Simulation summary

| crystal | space group | case | lab value | method | remark | result |
|---|---|---|---|---|---|---|
| FrInTe₂ | P6₃/mmc | - | - | r2SCAN | - | calculated band gap 0.79 eV |
| yttrium orthoniobate | I4₁/amd | shear strain of +4.5% between the [100] and [001] directions | - | PBEsol | - | lowest optical phonon at the zone centre (negative if imaginary) 81.29 cm⁻¹; mean electronic relative permittivity 4.085; long-wavelength refractive index (mean over directions) 2.021 |
| Cd8S5Te3 | P3m1 | - | - | r2SCAN | - | lowest optical phonon at the zone centre (negative if imaginary) 16.64 cm⁻¹; mean lattice thermal conductivity at 300 K 2.964 W/(m K); lattice thermal conductivity across the c axis at 300 K 3.410 W/(m K); mean lattice thermal conductivity at 300 K with a single isotope of each element 3.022 W/(m K) |
| ZnSiN2 | R3m | at 10 GPa | - | r2SCAN | - | lattice constant a 3.007 Å; lattice constant c 15.32 Å; density 5.045 g/cm³; mean distance to the nearest neighbour 1.754 Å; shortest distance from N to its first shell of neighbours 1.629 Å; longest distance from N to its first shell of neighbours 2.047 Å |
| CaO₂Se₂W | I4₁ | - | - | r2SCAN | - | formation energy -1.64 eV per atom |
| CdNZr₂ | R3m | - | - | PET-OMat-S (machine-learned potential) | - | volume 17.8 Å³ per atom |
| Ag₂Hf₂NbO₁₀P | C2 | - | - | HSE06 | doubtful: it includes the strain energy of another functional's geometry | energy of mixing from AgHfPO5 and AgHfNbO5 in the C2/c structure 12.65 meV/atom |
| τ-manganese aluminum | - | biaxially strained by -1.6% in the (110) plane | - | HSE03 | doubtful | lowest optical phonon at the zone centre (negative if imaginary) 251.3 cm⁻¹ |
| HfO₈Si₂Sn | Cmmm | - | - | PET-OMAD-S (machine-learned potential) | - | shear modulus (Hill average) 131.1 GPa; Young's modulus (Hill average) 333.6 GPa; Poisson's ratio (Hill average) 0.272; longitudinal speed of sound in a polycrystal 7.935 km/s; transverse speed of sound in a polycrystal 4.442 km/s; elastic Debye temperature 682.8 K |
| InKO₂ | R3m | - | - | HSE06 | - | calculated band gap 3.74 eV |
| tungstia | P-42₁m | biaxially strained by -1.5% in the (001) plane | - | r2SCAN | without LO-TO splitting | highest zone-center phonon 1086 cm⁻¹ |
| Al₃Ni₂ | Immm | biaxially strained by -2% in the (100) plane | unstrained Al3Ni2 (P-3m1): density 4.9 g/cm³ | r2SCAN | - | lattice constant a 2.857 Å; lattice constant b 3.560 Å; lattice constant c 12.53 Å; density 5.169 g/cm³; mean distance to the nearest neighbour 2.379 Å; shortest distance from Al to its first shell of neighbours 2.376 Å |
| CuPdSc₂ | Fm-3m | - | - | HSE06 | - | density of states within about 0.2 eV of the Fermi level 0.545 states/eV per atom; mean Fermi velocity 6.707 10⁵ m/s |
| CaO₆SiTe | P-6c2 | +4.5% strain along the [0001] axis, no transverse cell relaxation | - | r2SCAN | - | static dielectric constant 9.6 |
| BrClTa | P3m1 | - | - | r2SCAN+D3(BJ) | doubtful: the cells may be in different spin or electronic states, so their differences needn't come from the stated change | formation energy -0.88 eV per atom |
| barium metaniobate | C2/m | - | - | G0W0+BSE | - | binding energy of the lowest direct exciton 1.207 eV; energy of the lowest bright exciton 4.832 eV; refractive index at 589 nm with excitons 2.017 |